Relaxed structures from a DFT study of a free-standing (001) film of 6 cation layers cut from tetragonal (P42/nmc) Hf0.5Zr0.5O2; indexed on a 3.6 × 3.6 × 5.2 Å cell, Hf and Zr in alternate planes, with 2 NH3 taken up on each face per 26 Å² cell

They can include metastable forms, forms that only their symmetry keeps from distorting, and reference structures, such as a clean host or a free molecule. Many lattices were held, and may come from another functional. Learned potentials proposed many of the starting structures, and made any amorphous part.

A film (12 H, 6 Hf, 4 N, 24 O and 6 Zr atoms), relaxed in r2SCAN+rVV10:
52
Lattice="5.0628 0 0 0 5.0632 0 0 0 33.6" pbc="T T F"
H 4.2 1.726 7.001
H 0.931 3.092 7.109
N 3.949 1.391 7.924
H 4.152 0.389 7.992
H 2.931 1.464 8.047
N 1.222 3.514 7.982
H 1.027 4.521 7.986
H 2.241 3.428 8.073
O 1.364 0.996 9.115
O 3.803 3.898 9.249
Hf 0.064 2.407 9.817
Zr 2.536 4.972 10.382
O 3.685 1.54 10.901
O 1.165 3.548 11.114
O 1.266 1.03 11.79
O 3.575 4.105 12.089
Zr 2.526 2.381 12.665
Hf 0.104 4.938 13.003
O 4.134 1.575 13.596
O 1.443 3.636 13.94
O 1.442 1.116 14.358
O 4.147 4.124 14.738
Hf 0.123 2.39 15.329
Zr 2.511 4.926 15.628
O 3.531 1.632 16.213
O 1.132 3.673 16.627
O 1.132 1.141 16.975
O 3.53 4.164 17.39
Zr 2.51 2.395 17.974
Hf 0.123 4.922 18.273
O 4.146 1.592 18.865
O 1.441 3.648 19.244
O 1.442 1.105 19.66
O 4.134 4.108 20.006
Hf 0.104 2.407 20.6
Zr 2.526 4.915 20.935
O 3.569 1.579 21.512
O 1.261 3.57 21.812
O 1.157 1.026 22.483
O 3.68 4.077 22.701
Zr 2.53 2.446 23.218
Hf 0.06 4.945 23.782
O 3.798 1.372 24.351
O 1.36 3.535 24.486
H 2.235 0.903 25.528
N 1.217 0.99 25.617
H 1.022 1.997 25.613
H 4.146 2.926 25.606
H 2.927 4.003 25.554
N 3.945 3.929 25.676
H 0.922 0.568 26.489
H 4.198 4.262 26.599
